| Crystal | System | Functional | Remark | Result |
|---|---|---|---|---|
| gas-phase proton-transfer reaction MoO2F2 + HI → MoO2FI + HF | - | ωB97M-V//ωB97X-D3(BJ) | this method missed its lab check on activation energies | enthalpy of the singlet transition state relative to the separated reactants at 298 K 52.1 kJ/mol |
| gas-phase proton-transfer reaction RuCl4 + CH3OH → Ru(CH3O)Cl3 + HCl | - | CCSD(T)//ωB97X-D3(BJ) | the same calculation in ωB97M-V missed its lab check on activation energies; the saddle lies below the separated products; a ground state's spin is unsure; its basis overbinds saddles with such heavy atoms, so the barrier is probably too low | enthalpy of the singlet transition state relative to the separated reactants at 298 K 9.3 kJ/mol |
| gas-phase reaction SiH2(NEt2)2 → Si(NEt2)2 + H2 | - | r2SCAN-D4//PBE0-D3(BJ) | the same calculation in ωB97M-V missed its lab check | enthalpy of activation at 298 K (one step) 279.4 kJ/mol |
| Nb(N(CH3)2)4(SiH3) + HN(CH3)2 product channel of the gas-phase Nb(N(CH3)2)5 + SiH4 reaction | - | PW6B95-D3(BJ)//ωB97X-D3(BJ) | not checked against measurements | enthalpy of the singlet transition state relative to the separated reactants at 298 K 117.3 kJ/mol |
| gas-phase reaction Mo(acac)3 → Mo(acac)2(CH3) + CH3C(O)CHCO | acac: acetylacetonate | ωB97M(2)//PBE0-D3(BJ) | the same calculation in ωB97M-V missed its lab check on main-group barriers; the saddle lies below the separated products; a bond opens before this saddle, over an unknown barrier | activation enthalpy at 298 K (one step) 265.5 kJ/mol |
| gas-phase reaction Ru(cymene) + Si(OH)4 → RuH(OSi(OH)3)(cymene) | second reactant: a molecular model of a silanol, in a model with no Si-H; surface modeled: silica; cymene: p-cymene | PBE0-D3(BJ)//ωB97X-D3(BJ) (ωB97X-V for some structures) | not checked against measurements; another of the model's groups binds in the highest saddle, which may lie too low | enthalpy of the singlet transition state relative to the separated reactants at 298 K -31.9 kJ/mol |
| gas-phase reaction Mg(iPr-amd)2 + NH3 → Mg(NH2)(iPr-amd) + HiPr-amd | iPr-amd: N,N'-diisopropylacetamidinato | r2SCAN-D4//PBE0-D3(BJ) | not checked against measurements; the saddle lies below the separated products; the reactants first form a complex; the barrier from the reactants' complex may be much higher | ΔH^‡ at 298 K for one step, referenced to isolated reactants -21.6 kJ/mol |
| gas-phase reaction SiF3(NHtBu) → SiF3(NH2) + Me2C=CH2 | - | PBE0-D3(BJ) | not checked against measurements | enthalpy of activation at 298 K (one step) 268.7 kJ/mol; single-step entropy of the transition state relative to the reactants at 298 K and 1 bar 9 J/(mol K) |
| gas-phase protolysis IrCp(CO)2 + N2H4 → Ir(NH2NH)(CO)2 + CpH | - | PBE0-D3(BJ)//ωB97X-D3(BJ) | the same calculation in ωB97M-V missed its lab check on activation energies | enthalpy of the singlet transition state relative to the separated reactants at 298 K 97.3 kJ/mol |
| the gas-phase reaction SiCl3(NMe2) → SiHCl3 + MeN=CH2 | - | r2SCAN-D4//PBE0-D3(BJ) | not checked against measurements | enthalpy of activation at 298 K (one step) 300.8 kJ/mol |
| gas-phase reaction SiH3Cl → SiHCl + H2 | - | ωB97M-V//PBE0-D3(BJ) | this method missed its lab check on main-group barriers | activation enthalpy at 298 K (one step) 261.2 kJ/mol |
| gas-phase reaction AlCl3 + H2O → AlCl2(OH) + HCl | - | CCSD(T)//ωB97M-V | not checked against measurements; the saddle lies below the separated products; the reactants first form a complex; the barrier from the reactants' complex may be much higher | ΔH^‡ at 298 K for one step, referenced to isolated reactants -15.5 kJ/mol |